Relaxed structures from a DFT study of these cases, among others:
- the reaction 1/2 O2(g) → O(surface) on initially bare InP(110), after adsorbing 0.7 O per nm²
- the reaction O(g) → O(surface) on initially bare InP(110), after adsorbing 0.7 O per nm²
- the reaction H2O(g) → O(surface) + H2(g) on initially bare InP(110), after adsorbing 0.7 O per nm²
- the removal of one surface atom as InO(g) on initially bare InP(110), after adsorbing 0.7 O per nm²
- the removal of one surface atom as PO(g) on initially bare InP(110), after adsorbing 0.7 O per nm²
- the removal of one surface atom as In(g) on bare InP(110)
- the reaction 1/2 O2(g) → O(surface) on initially bare InP(110), after adsorbing 2.0 O per nm²
- the reaction O(g) → O(surface) on initially bare InP(110), after adsorbing 2.0 O per nm²

They can include metastable forms and reference structures, such as a clean host or a free molecule. Learned potentials proposed many of the starting structures, and made any amorphous part.

The surface at one coverage (30 In, 1 O and 30 P atoms), relaxed in r2SCAN+rVV10 with the first 24 atoms held:
61
Lattice="12.4857 0 0 0 11.7716 0 0 0 28" pbc="T T F"
P 2.082 1.655 2
P 6.243 1.657 2.001
P 10.404 1.655 2
P 2.081 7.543 2.002
P 6.243 7.545 2.001
P 10.405 7.543 2.002
In 0 0.414 2.65
In 4.163 0.413 2.651
In 8.323 0.413 2.651
In 0 6.3 2.651
In 4.162 6.301 2.651
In 8.323 6.301 2.651
In 2.083 2.927 4.23
In 6.243 2.928 4.231
In 10.403 2.927 4.23
In 2.08 8.813 4.234
In 6.243 8.815 4.232
In 10.406 8.813 4.234
P 0 4.403 4.308
P 4.162 4.407 4.311
P 8.323 4.407 4.311
P 0 10.293 4.313
P 4.161 10.292 4.313
P 8.325 10.292 4.313
P 2.082 1.463 6.336
In 4.181 0.002 6.391
In 8.324 0.004 6.398
In 12.467 0.003 6.391
P 6.248 1.51 6.394
P 10.4 1.51 6.394
In 0 5.896 6.393
In 4.163 5.899 6.396
In 8.324 5.897 6.393
P 2.08 7.403 6.399
P 6.244 7.399 6.391
P 10.405 7.397 6.391
In 2.082 2.9 8.438
P 0.011 4.396 8.465
P 4.153 4.396 8.466
P 8.325 4.407 8.469
P 0.003 10.313 8.485
P 4.162 10.312 8.485
P 8.325 10.287 8.48
In 6.241 2.929 8.553
In 10.409 2.929 8.552
In 2.082 8.816 8.567
In 6.236 8.807 8.556
In 10.415 8.807 8.556
In 8.325 0.416 10.132
In 0.019 6.273 10.147
In 4.146 6.273 10.149
In 8.325 6.301 10.134
In 4.275 0.373 10.22
In 12.376 0.374 10.221
P 2.083 1.598 10.695
P 6.293 1.703 10.817
P 10.358 1.703 10.817
P 2.082 7.545 10.789
P 6.233 7.527 10.779
P 10.418 7.527 10.779
O 2.084 2.658 11.773

A gas (1 In and 1 O atoms, net moment 1 μB), relaxed in r2SCAN+rVV10:
2
pbc="F F F"
In 0 0.008 -0.956
O 0 -0.008 0.956

A gas (1 O and 1 P atoms, net moment 1 μB), relaxed in r2SCAN+rVV10:
2
pbc="F F F"
P 0 0.007 -0.738
O 0 -0.007 0.738

The surface at one coverage (30 In, 3 O and 30 P atoms), relaxed in r2SCAN+rVV10 with the first 24 atoms held:
63
Lattice="12.4857 0 0 0 11.7716 0 0 0 28" pbc="T T F"
P 2.082 1.655 2
P 6.243 1.657 2.001
P 10.404 1.655 2
P 2.081 7.543 2.002
P 6.243 7.545 2.001
P 10.405 7.543 2.002
In 0 0.414 2.65
In 4.163 0.413 2.651
In 8.323 0.413 2.651
In 0 6.3 2.651
In 4.162 6.301 2.651
In 8.323 6.301 2.651
In 2.083 2.927 4.23
In 6.243 2.928 4.231
In 10.403 2.927 4.23
In 2.08 8.813 4.234
In 6.243 8.815 4.232
In 10.406 8.813 4.234
P 0 4.403 4.308
P 4.162 4.407 4.311
P 8.323 4.407 4.311
P 0 10.293 4.313
P 4.161 10.292 4.313
P 8.325 10.292 4.313
P 6.243 1.478 6.34
In 0 0.018 6.401
In 4.143 0.011 6.38
In 8.344 0.011 6.38
P 2.079 1.522 6.39
P 10.407 1.522 6.39
In 0 5.897 6.394
In 4.16 5.875 6.41
In 8.327 5.875 6.41
P 2.087 7.399 6.411
P 6.243 7.366 6.375
P 10.399 7.399 6.411
P 4.186 10.328 8.443
P 8.302 10.328 8.442
In 6.243 2.881 8.462
P 0.001 4.396 8.47
P 4.184 4.388 8.526
P 8.303 4.388 8.526
In 6.244 8.837 8.478
P 0.001 10.338 8.505
In 2.089 2.917 8.562
In 10.398 2.917 8.562
In 2.093 8.864 8.556
In 10.394 8.864 8.556
O 6.243 1.33 9.913
In 0.001 6.31 10.104
In 4.149 6.342 10.134
In 8.339 6.342 10.134
In 4.33 0.357 10.235
In 8.156 0.357 10.234
In 0.001 0.46 10.204
P 6.244 7.595 10.739
P 2.187 1.67 10.783
P 10.3 1.67 10.783
P 2.068 7.567 10.778
P 10.419 7.567 10.778
O 4.978 10.944 11.889
O 7.509 10.944 11.888
P 6.243 10.31 12.462

The surface at one coverage (30 In, 6 O and 30 P atoms), relaxed in r2SCAN+rVV10 with the first 24 atoms held:
66
Lattice="12.4857 0 0 0 11.7716 0 0 0 28" pbc="T T F"
P 2.082 1.655 2
P 6.243 1.657 2.001
P 10.404 1.655 2
P 2.081 7.543 2.002
P 6.243 7.545 2.001
P 10.405 7.543 2.002
In 0 0.414 2.65
In 4.163 0.413 2.651
In 8.323 0.413 2.651
In 0 6.3 2.651
In 4.162 6.301 2.651
In 8.323 6.301 2.651
In 2.083 2.927 4.23
In 6.243 2.928 4.231
In 10.403 2.927 4.23
In 2.08 8.813 4.234
In 6.243 8.815 4.232
In 10.406 8.813 4.234
P 0 4.403 4.308
P 4.162 4.407 4.311
P 8.323 4.407 4.311
P 0 10.293 4.313
P 4.161 10.292 4.313
P 8.325 10.292 4.313
In 0.009 0.049 6.346
P 2.09 1.492 6.325
In 8.268 0.011 6.405
P 6.218 1.53 6.411
P 10.38 1.461 6.355
In 0.014 5.857 6.44
In 4.175 5.913 6.38
In 8.332 5.88 6.419
P 2.083 7.387 6.387
P 6.256 7.413 6.399
P 10.413 7.397 6.426
In 4.162 11.757 6.389
P 0.053 10.183 8.31
P 4.113 4.427 8.431
In 10.541 2.851 8.47
P 8.399 4.346 8.484
P 8.295 10.348 8.522
P 4.151 10.398 8.548
In 2.091 2.727 8.578
In 6.221 3.006 8.552
P 0.093 4.361 8.576
In 2.189 8.782 8.553
In 6.215 8.846 8.554
In 10.364 8.813 8.611
O 12.449 1.301 9.179
P 0.07 11.705 9.841
In 3.768 0.825 9.868
O 9.687 1.65 10.07
In 0.035 6.338 10.149
In 4.191 6.292 10.101
In 8.338 6.274 10.101
In 7.711 0.242 10.323
O 11.165 11.43 10.603
P 5.916 1.823 10.834
P 6.268 7.534 10.764
P 10.408 7.525 10.808
P 2.128 7.554 10.797
O 1.189 11.614 10.859
P 10.316 0.875 11.27
O 9.149 0.18 11.942
O 11.27 1.683 12.102
In 1.033 1.718 12.336

The surface at one coverage (30 In, 12 O and 30 P atoms), relaxed in r2SCAN+rVV10 with the first 24 atoms held:
72
Lattice="12.4857 0 0 0 11.7716 0 0 0 28" pbc="T T F"
P 2.082 1.655 2
P 6.243 1.657 2.001
P 10.404 1.655 2
P 2.081 7.543 2.002
P 6.243 7.545 2.001
P 10.405 7.543 2.002
In 0 0.414 2.65
In 4.163 0.413 2.651
In 8.323 0.413 2.651
In 0 6.3 2.651
In 4.162 6.301 2.651
In 8.323 6.301 2.651
In 2.083 2.927 4.23
In 6.243 2.928 4.231
In 10.403 2.927 4.23
In 2.08 8.813 4.234
In 6.243 8.815 4.232
In 10.406 8.813 4.234
P 0 4.403 4.308
P 4.162 4.407 4.311
P 8.323 4.407 4.311
P 0 10.293 4.313
P 4.161 10.292 4.313
P 8.325 10.292 4.313
P 2.082 1.489 6.326
P 2.081 7.373 6.327
In 4.167 0.005 6.365
In 8.267 0.047 6.379
P 10.424 1.462 6.413
P 6.213 1.551 6.401
In 4.167 5.89 6.364
In 8.267 5.933 6.378
P 10.425 7.345 6.414
P 6.213 7.436 6.401
In 0.056 5.849 6.463
In 0.057 11.74 6.467
In 10.376 3.039 8.419
P 8.248 4.411 8.422
In 10.377 8.924 8.419
P 8.248 10.296 8.422
P 4.127 4.511 8.462
P 4.126 10.396 8.462
In 2.289 2.732 8.572
In 6.135 2.94 8.597
P 0.151 4.228 8.559
In 2.288 8.618 8.572
In 6.135 8.826 8.596
P 0.151 10.115 8.56
In 3.631 0.67 9.935
In 3.631 6.557 9.935
O 9.725 1.75 10.024
O 9.725 7.636 10.025
In 7.84 0.203 10.232
In 7.839 6.09 10.232
O 11.886 0.593 10.453
O 11.884 6.478 10.451
P 0.343 5.164 10.551
P 0.344 11.05 10.552
P 5.934 1.666 10.831
O 1.758 5.61 10.785
P 5.934 7.552 10.831
O 1.758 11.495 10.786
P 10.491 1.008 11.166
P 10.491 6.894 11.166
O 9.629 5.646 11.426
O 9.63 11.532 11.427
O 12.252 4.2 11.535
O 12.252 10.086 11.536
O 10.795 1.823 12.369
O 10.797 7.707 12.369
In 10.833 3.92 13.313
In 10.833 9.805 13.313

The surface at one coverage (30 In, 18 O and 30 P atoms), relaxed in r2SCAN+rVV10 with the first 24 atoms held:
78
Lattice="12.4857 0 0 0 11.7716 0 0 0 28" pbc="T T F"
P 2.082 1.655 2
P 6.243 1.657 2.001
P 10.404 1.655 2
P 2.081 7.543 2.002
P 6.243 7.545 2.001
P 10.405 7.543 2.002
In 0 0.414 2.65
In 4.163 0.413 2.651
In 8.323 0.413 2.651
In 0 6.3 2.651
In 4.162 6.301 2.651
In 8.323 6.301 2.651
In 2.083 2.927 4.23
In 6.243 2.928 4.231
In 10.403 2.927 4.23
In 2.08 8.813 4.234
In 6.243 8.815 4.232
In 10.406 8.813 4.234
P 0 4.403 4.308
P 4.162 4.407 4.311
P 8.323 4.407 4.311
P 0 10.293 4.313
P 4.161 10.292 4.313
P 8.325 10.292 4.313
P 10.476 7.182 6.155
P 2.131 1.5 6.344
P 2.062 7.276 6.255
In 0.009 0.118 6.374
In 8.322 0.051 6.378
P 6.217 1.487 6.377
In 4.176 5.862 6.434
In 8.274 5.938 6.387
P 6.196 7.439 6.447
P 10.387 1.555 6.51
In 4.149 11.703 6.488
In 0.075 5.66 6.552
In 10.524 8.835 7.973
In 2.064 8.908 8.133
P 8.3 10.058 8.278
In 6.278 3.06 8.374
P 12.467 10.332 8.437
P 8.407 4.502 8.467
In 2.034 2.774 8.583
In 10.618 3.148 8.594
P 4.09 4.401 8.557
In 6.047 8.767 8.698
P 4.012 10.406 8.702
P 0.196 4.511 8.787
O 10.795 7.31 9.39
O 2.002 7.325 9.623
O 5.652 1.514 9.737
O 8.299 1.913 10.122
In 8.57 11.507 10.2
In 2.827 0.597 10.268
In 4.025 6.189 10.361
O 10.974 2.332 10.632
In 8.123 5.923 10.557
P 10.989 7.41 10.899
P 6.13 7.511 10.948
In 12.44 10.37 10.991
P 5.81 0.92 11.132
P 1.458 7.385 11.093
O 12.453 6.776 11.206
O 6.713 11.455 11.179
O 10.377 11.738 11.303
O 10.99 8.861 11.393
P 8.067 2.546 11.504
O 8.077 4.028 11.635
O 9.931 6.547 11.572
O 1.377 8.818 11.561
O 1.296 11.76 11.608
O 4.457 0.723 11.767
P 10.654 1.441 11.806
O 2.413 6.445 11.821
O 6.655 2.028 12.021
O 9.177 1.89 12.422
O 11.574 1.44 12.969
In 1.31 1.197 13.469

The surface at one coverage (30 In, 24 O and 30 P atoms), relaxed in r2SCAN+rVV10 with the first 24 atoms held:
84
Lattice="12.4857 0 0 0 11.7716 0 0 0 28" pbc="T T F"
P 2.082 1.655 2
P 6.243 1.657 2.001
P 10.404 1.655 2
P 2.081 7.543 2.002
P 6.243 7.545 2.001
P 10.405 7.543 2.002
In 0 0.414 2.65
In 4.163 0.413 2.651
In 8.323 0.413 2.651
In 0 6.3 2.651
In 4.162 6.301 2.651
In 8.323 6.301 2.651
In 2.083 2.927 4.23
In 6.243 2.928 4.231
In 10.403 2.927 4.23
In 2.08 8.813 4.234
In 6.243 8.815 4.232
In 10.406 8.813 4.234
P 0 4.403 4.308
P 4.162 4.407 4.311
P 8.323 4.407 4.311
P 0 10.293 4.313
P 4.161 10.292 4.313
P 8.325 10.292 4.313
P 6.19 1.354 6.23
P 6.19 7.24 6.23
In -0.001 0.145 6.322
P 2.164 1.43 6.295
In -0.001 6.026 6.318
P 2.163 7.314 6.296
P 10.361 1.515 6.435
P 10.362 7.399 6.436
In 4.163 5.695 6.54
In 8.303 5.869 6.499
In 4.163 11.581 6.541
In 8.303 11.755 6.5
In 6.131 2.921 8.165
In 2.224 3.025 8.229
In 6.131 8.806 8.165
In 2.224 8.91 8.229
P 0.072 4.462 8.274
P 0.073 10.348 8.275
In 10.446 3.054 8.474
In 10.447 8.939 8.474
P 8.264 4.338 8.581
P 8.265 10.223 8.581
P 4.21 4.459 8.774
P 4.21 10.344 8.775
O 6.737 1.397 9.494
O 6.736 7.283 9.494
O 1.312 1.693 9.704
O 1.312 7.578 9.705
O 11.383 2.275 10.379
O 11.383 8.162 10.379
In 0.083 5.227 10.619
In 0.083 11.112 10.62
P 0.427 2.178 10.849
P 0.427 8.064 10.85
In 7.43 4.705 10.949
In 7.43 10.59 10.949
P 7.059 1.694 10.972
P 7.058 7.58 10.972
O 8.617 1.838 11.073
O 8.617 7.724 11.073
O 10.555 5.206 11.257
O 10.555 11.092 11.258
O 6.369 2.988 11.412
O 6.368 8.874 11.412
O 0.879 3.489 11.469
O 0.879 9.374 11.47
O 6.592 0.491 11.798
O 6.591 6.377 11.798
O 0.318 1.024 11.886
O 0.318 6.91 11.886
In 10.319 1.665 12.246
In 10.319 7.551 12.246
O 8.607 4.399 12.609
O 8.606 10.285 12.61
P 10.085 4.73 12.695
P 10.085 10.616 12.695
O 10.847 3.468 13.131
O 10.846 9.354 13.131
O 10.354 0.08 13.58
O 10.354 5.965 13.58

The surface at one coverage (30 In, 24 O and 30 P atoms), relaxed in r2SCAN+rVV10 with the first 24 atoms held:
84
Lattice="12.4857 0 0 0 11.7716 0 0 0 28" pbc="T T F"
P 2.082 1.655 2
P 6.243 1.657 2.001
P 10.404 1.655 2
P 2.081 7.543 2.002
P 6.243 7.545 2.001
P 10.405 7.543 2.002
In 0 0.414 2.65
In 4.163 0.413 2.651
In 8.323 0.413 2.651
In 0 6.3 2.651
In 4.162 6.301 2.651
In 8.323 6.301 2.651
In 2.083 2.927 4.23
In 6.243 2.928 4.231
In 10.403 2.927 4.23
In 2.08 8.813 4.234
In 6.243 8.815 4.232
In 10.406 8.813 4.234
P 0 4.403 4.308
P 4.162 4.407 4.311
P 8.323 4.407 4.311
P 0 10.293 4.313
P 4.161 10.292 4.313
P 8.325 10.292 4.313
P 2.101 1.283 6.205
P 6.241 7.128 6.153
In 8.329 0.146 6.305
P 6.25 1.579 6.32
P 10.488 1.439 6.375
In 4.084 5.821 6.441
In 12.457 5.999 6.403
P 2.108 7.399 6.382
P 10.351 7.435 6.422
In 4.303 11.767 6.435
In 8.379 5.775 6.523
In 0.019 11.577 6.572
In 1.915 2.89 8.05
O 7.62 11.25 8.138
In 6.023 8.375 8.232
In 10.234 3.05 8.31
In 6.313 3.091 8.334
In 2.202 9.03 8.343
P 12.42 4.399 8.414
P 4.026 4.282 8.49
In 10.812 8.839 8.513
P 4.409 10.291 8.511
P 8.287 4.582 8.762
P 0.236 10.442 8.812
O 7.946 8.873 8.854
P 8.24 10.35 9.23
O 9.751 10.502 9.276
O 1.271 1.683 9.754
O 5.629 7.098 9.818
O 6.096 1.73 9.99
O 2.71 7.747 9.976
O 10.347 1.836 10.081
O 10.39 7.453 10.076
O 3.642 1.651 10.312
O 0.315 7.506 10.469
O 7.591 10.723 10.575
In 5.555 10.629 10.737
P 2.177 1.885 10.947
In 0.292 4.544 10.906
In 3.857 4.904 10.937
P 5.053 1.838 11.079
P 1.786 7.439 11.13
P 11.366 7.317 11.23
P 5.752 7.383 11.342
O 2.152 3.39 11.355
P 10.967 1.7 11.452
O 1.935 5.919 11.475
O 5.271 8.82 11.691
O 4.973 3.16 11.81
In 8.334 5.32 11.784
O 11.408 5.884 11.779
O 7.176 7.167 11.821
O 11.806 2.912 11.853
O 5.132 0.568 11.975
O 4.793 6.356 12.022
O 1.988 0.954 12.106
O 1.822 8.349 12.316
O 11.253 8.358 12.306
In 0.228 9.787 13.117
In 3.191 11.62 13.627

The surface at one coverage (30 In, 36 O and 30 P atoms), relaxed in r2SCAN+rVV10 with the first 24 atoms held:
96
Lattice="12.4857 0 0 0 11.7716 0 0 0 28" pbc="T T F"
P 2.082 1.655 2
P 6.243 1.657 2.001
P 10.404 1.655 2
P 2.081 7.543 2.002
P 6.243 7.545 2.001
P 10.405 7.543 2.002
In 0 0.414 2.65
In 4.163 0.413 2.651
In 8.323 0.413 2.651
In 0 6.3 2.651
In 4.162 6.301 2.651
In 8.323 6.301 2.651
In 2.083 2.927 4.23
In 6.243 2.928 4.231
In 10.403 2.927 4.23
In 2.08 8.813 4.234
In 6.243 8.815 4.232
In 10.406 8.813 4.234
P 0 4.403 4.308
P 4.162 4.407 4.311
P 8.323 4.407 4.311
P 0 10.293 4.313
P 4.161 10.292 4.313
P 8.325 10.292 4.313
In 8.288 0.144 6.22
P 6.186 1.422 6.165
P 10.423 1.393 6.162
P 10.364 7.129 6.201
P 6.224 7.241 6.325
In 4.058 0.035 6.413
In 0.112 0.118 6.361
P 2.122 1.625 6.367
In 0.055 5.791 6.509
P 2.074 7.379 6.487
In 8.238 5.654 6.597
In 4.147 5.757 6.595
O 3.73 10.232 8.125
O 0.979 10.706 8.198
In 10.526 2.653 8.305
O 8.245 11.594 8.284
In 6.228 2.502 8.424
In 10.363 8.201 8.363
O 4.753 0.601 8.541
O 12.171 0.921 8.486
O 8.264 9.09 8.508
In 2.063 3.02 8.595
P 8.339 4.005 8.564
P 12.402 4.361 8.633
In 6.192 8.167 8.617
In 1.874 8.79 8.599
P 4.326 4.227 8.69
O 10.32 10.301 9.03
P 8.745 10.437 9.11
P 4.554 11.009 9.194
P 0.678 0.069 9.261
O 4.296 7.72 9.423
O 5.883 10.186 9.416
O 1.956 0.947 9.51
O 12.359 8.152 9.455
O 7.177 6.914 9.916
O 6.908 1.355 10.037
O 10.026 1.619 10.084
O 10.228 7.264 10.184
O 2.437 8.928 10.543
O 8.501 10.556 10.635
O 0.24 11.249 10.575
O 3.987 11.167 10.605
P 11.583 7.721 10.786
P 3.677 8.051 10.836
O 2.408 3.334 10.927
O 12.286 2.321 11.05
In 8.386 4.039 11.143
In 12.294 4.535 11.235
In 4.33 5.032 11.18
In 10.758 10.809 11.183
In 3.143 1.148 11.291
P 10.828 1.995 11.351
O 4.982 2.117 11.433
O 3.18 6.735 11.426
P 6.423 1.536 11.476
P 7.224 6.801 11.463
O 12.254 6.595 11.552
In 6.419 9.987 11.556
O 4.687 8.78 11.722
O 11.372 8.933 11.713
O 10.293 3.405 11.862
O 8.442 5.949 11.887
O 5.993 6.001 11.927
O 7.365 8.212 12.078
O 6.424 0.172 12.223
O 7.319 2.579 12.176
O 10.63 0.793 12.299
P 2.288 3.446 12.526
O 0.994 4.172 12.879
O 3.534 4.221 12.939
O 2.311 1.958 12.981
